With HSE06 hybrid DFT, we obtain for Cu3Sr3Zn8 (Immm, no. 71) a B0 of 39 GPa. With HSE06 hybrid DFT, we obtain for Ni5Pt4 (I4/mmm, no. 139) (remark: doubtful: the cells may be in different spin or electronic states, so their differences needn't come from the stated change) a total magnetic moment per atom of 0.71 μB per atom. With GW (G₀W₀@r2SCAN), we obtain for a neutral Zn-on-Te antisite (site 4 of 4) in Zn5SeTe4 (Cm) (30-atom cell) a computed widest DOS gap near the Fermi level EF of 1.059 eV and a computed occupied-unoccupied gap of 1.059 eV. Calculations on a substitutional Al impurity at the Si site in GaMo6Si (Pm-3, no. 200) (sublattice concentration 1/4) with PBEsol+DMFT yield a largest long-lived d-shell local moment in the paramagnetic state of 0.064 μB and a maximum instantaneous local moment of a d shell of 1.751 μB. Calculations on NSc2Zn (Cmcm, no. 63) with GAM yield a computed energy gap of 0.00 eV. With r2SCAN+D3(BJ), we obtain for a (11-20)-oriented surface of AlCaCuZn (R3m, no. 160) (t_film = 6.4 Å) a work function Φ of 4.02 eV. With r2SCAN meta-GGA, we obtain for TaB (Cmcm) an average DOS within approximately ±0.2 eV of the Fermi level of 0.210 states/eV per atom. Calculations on a neutral vacant Mg site in MgS4Y2 (Cmc21, no. 36) (cell size N_atoms = 28) with DFT-LDA yield a computed widest DOS gap near the Fermi level EF of 1.155 eV and a computed occupied-unoccupied gap of 0.000 eV. As measured, undoped MgS4Y2 (phase not stated) has a band gap of 2.38 eV (monoclinic). With SOGGA, we obtain for a substitutional Y impurity at the Hf site (4-fold site) in As2Hf6Pd (P31m, no. 157) (sublattice concentration 1/18) an average DOS within approximately ±0.4 eV of the Fermi level of 0.613 states/eV per atom. With r2SCAN meta-GGA, we obtain for a (10-11) slab of Fe3GeSn (~8 Å thick, indexed on the ordered crystal's axes) an average DOS within approximately ±0.2 eV of the Fermi level of 0.675 states/eV per atom, a spin polarization near the Fermi level of -29.34 % and a max. atomic spin moment ms of 2.662 μB. Calculations on a neutral Co-on-Mo antisite defect in Co5Mo (R-3c, no. 167) (cell size N_atoms = 36) with N12 yield an average DOS within approximately ±0.4 eV of the Fermi level of 1.370 states/eV per atom, a spin polarization near the Fermi level of -33.51 %, a total spin magnetic moment of the cell of 33.1 μB and a max. atomic spin moment ms of 1.427 μB. Calculations on Br3Cl2Cs2In (Cm, no. 8) with PET-OMat-S+D3(BJ) (machine-learned potential) yield an isotropic shear modulus μ (Hill approximation) of 3.65 GPa, a Young's modulus E in the Hill approximation of 9.78 GPa, a highest zone-center phonon frequency of the computed cell of 295.3 cm⁻¹, an alloy formation enthalpy from the I4mm parent compounds Cs2InCl5 and Cs2InBr5 of 1.624 meV/atom, a Poisson's ratio (Voigt–Reuss–Hill average) of 0.341 and a speed of sound (longitudinal, polycrystalline) of 2.032 km s⁻¹. With HSE06 hybrid DFT, we obtain for a (001) slab of Ni2Pt (~11 Å thick, outermost Ni replaced by Fe) (remark: doubtful: the cells may be in different spin or electronic states, so their differences needn't come from the stated change) an average DOS within approximately ±0.2 eV of the Fermi level of 0.411 states/eV per atom, a spin polarization near the Fermi level of -45.72 % and a max. atomic spin moment ms of 3.619 μB. Calculations on the (10-10) surface of Sc3As2S (P-3m1) (9.8 Å film) with optPBE-vdW yield an average DOS within approximately ±0.2 eV of the Fermi level of 0.818 states/eV per atom. Calculations on a substitutional In impurity at the Ga site in CaGaRh2Si (I4mm, no. 107) (sublattice concentration 1/5) with r2SCAN meta-GGA yield a length of lattice vector a of 4.171 Å, a cell length c of 10.18 Å, a ⟨d⟩ from the doped site to its 5 NNs of 2.630 Å and a ΔV_atom/V_atom of 1.937 %. Calculations on a substitutional N impurity at the O site (site 7 of 7) in CaMnO7P2 (P-1, no. 2) (sublattice concentration 1/28) with DFT-LDA yield a total spin magnetic moment of the cell of 19 μB and a max. atomic spin moment ms of 4.818 μB.